Formula, System, Theory, Remark, Quadrupole coupling C_Q of ⁷¹Ga [MHz]
amorphous InGaZnO4 quenched at 3 K/ps, "Ga atom (bonded to 4 O; 3.83 Å from the defect) at interstitial H (charge -1; as H on metal; nearest metals Ga at 1.7 Å, Zn at 1.8 Å, Ga at 2.5 Å, In at 2.9 Å and In at 3.2 Å)", HSE06 on r2SCAN geometries, such values missed their lab check; a learned potential made the glass; usually not the lowest form at this charge, 11.3